First-principles data

| Formula | Space group | Case | Functional | Remark | Result |
|---|---|---|---|---|---|
| W2V2S5Se3 | P3m1 | - | DFT-r2SCAN | - | near-Fermi-level density of states (DOS, window half-width ≈ 0.4 eV) 0.168 states/eV per atom; spin polarization around the Fermi energy -43.18 %; largest local spin magnetic moment μ_spin 0.974 μB |
| Cs₂SnHgBr₆ | Fm-3m, #225 | - | SCAN+rVV10 | - | calculated HOMO-LUMO gap 0.000 eV |
| YAuO | P4/nmm | Zr substituting for Y, 1 in 8 | DFT-HSE06 | - | calculated HOMO-LUMO gap 0.000 eV |
| hexagonal YGaO₃ | P6₃cm, #185 | Re_Ga, on 1 of 6 sublattice sites | DFT-PBEsol | - | substitution energy 4.49 eV |
| BaSr4Zn | P4/mmm | (101) surface, 11.6 Å film | HISS | - | calculated band-gap energy 0.00 eV |
| BaIrPtGa2 | P4/nmm | (100) surface, 10.9 Å film | DFT-r2SCAN | - | average distance from each atom to its closest neighbor 2.640 Å; film thickness measured between the outermost atomic centers 9.191 Å; shortest interatomic distance 2.428 Å |
| BiAs₃Se₃O₄ | Amm2, #38 | - | r²SCAN+rVV10 | doubtful: it includes the strain energy of another functional's geometry | mixing energy relative to Bi₄Se₃O₄ and As₄Se₃O₄ in the Amm2 structure 35.08 meV/atom |
| Y4AgZn | P4/mmm | - | PET-OMAD-S (machine-learned potential) | - | elastic stiffness constant C44 40.96 GPa; polycrystalline Poisson's ratio ν (Hill average) 0.271; polycrystalline P-wave velocity 3.947 km/s; transverse elastic wave velocity in the polycrystal 2.213 km/s; Debye characteristic temperature from elastic data 249.1 K |
| BaZnAl3 | I-4m2 | - | DFT-r2SCAN | - | E_f -0.26 eV atom⁻¹ |
| As₈Se₃ | R-3m, #166 | - | DFT (LDA) | - | near-Fermi-level density of states (DOS, window half-width ≈ 0.4 eV) 0.120 states/eV per atom |
| Ca₆PdBi₂ (10-10) | P-62m, #189 | 7.2 Å thick film | r²SCAN+SOC | doubtful: it includes the strain energy of another functional's geometry | surface energy γ 0.56 J m⁻² |
| Rb₄Mg₄Bi₃As | I4mm, #107 | - | PET-OMat-S (machine-learned potential) | - | E_f -0.49 eV atom⁻¹ |